Simulation summary

We ran rev-vdW-DF2 on HfPtS2Te2 [Pm, no. 6] and found that its average spacing between adjacent layers is 6.189 Å.

When NbMo2ReS8 [Pm, no. 6] is calculated with PBE+D3(BJ), the average spacing between adjacent layers is 5.996 Å.

We ran PBE+D3(BJ) on ordered SnSe1.25S0.75 [Cm, no. 8] and found that its average spacing between adjacent layers is 5.944 Å.

When SnSSe [C2/m, no. 12] is calculated with PBE+D3(BJ), the average spacing between adjacent layers is 5.956 Å.

When ordered Ti0.5Zr0.5Te2 [P2/m, no. 10] is calculated with rev-vdW-DF2, the average spacing between adjacent layers is 6.577 Å.

When W3NbSe2Te6 [Pm] is calculated with PBE+D3(BJ), the average spacing between adjacent layers is 13.20 Å.

When ZnGeCl6 [C2, no. 5] is calculated with r2SCAN+D3(BJ), the average spacing between adjacent layers is 5.788 Å.

We ran PBE+D3(BJ) on PdPtCl4 [Pc, no. 7] and found that its average spacing between adjacent layers is 5.036 Å.

We ran rVV10 on Fe2P2S3Se3 [Cm, no. 8] and found that its average spacing between adjacent layers is 6.510 Å.

When SbGaSe2Te [C2/m] is calculated with PBE+D3(BJ), the average spacing between adjacent layers is 9.378 Å.

When ordered WS1.25Se0.75 [Cm, no. 8] is calculated with PBE+D3(BJ), the average spacing between adjacent layers is 6.161 Å.

We ran PBE+D3(BJ) on ordered W0.5Mo0.5S2 [Pm, no. 6] and found that its average spacing between adjacent layers is 6.019 Å.

When SnPtS3Se [Pm, no. 6] is calculated with PBE+D3(BJ), the average spacing between adjacent layers is 5.353 Å.

When LaYC2I2 [Cm, no. 8] is calculated with PBE+D3(BJ), the average spacing between adjacent layers is 10.55 Å.

When TiSnS4 [P2/m, no. 10] is calculated with PBE+D3(BJ), the average spacing between adjacent layers is 5.571 Å.

We ran PBE+D3(BJ) on HfSnSe4 [C2/m, no. 12] and found that its average spacing between adjacent layers is 6.018 Å.

When ordered Sb2Se1.5Te1.5 [P2/m, no. 10] is calculated with r2SCAN+rVV10, the average spacing between adjacent layers is 10.15 Å.

When alpha-mercurous molybdate is calculated with r2SCAN+rVV10, the average spacing between adjacent layers is 5.788 Å.

When As4P3I3 [Cm, no. 8] is calculated with PBE+D3(BJ), the average spacing between adjacent layers is 7.674 Å.

We ran r2SCAN+D3(BJ) on ordered Hf0.75Zr0.25Se2 [C2/m, no. 12] and found that its average spacing between adjacent layers is 6.191 Å.

We ran rev-vdW-DF2 on TiCrS4 [P2/m, no. 10] and found that its average spacing between adjacent layers is 5.568 Å.

We ran PBE+D3(BJ) on WMoSe3Te [P2/m, no. 10] and found that its average spacing between adjacent layers is 6.535 Å.

When monoclinic GaTe [C2/m] is calculated with PBE+D3(BJ), the average spacing between adjacent layers is 7.266 Å.

We ran rVV10 on TiVP2Te6 [C2] and found that its average spacing between adjacent layers is 6.914 Å.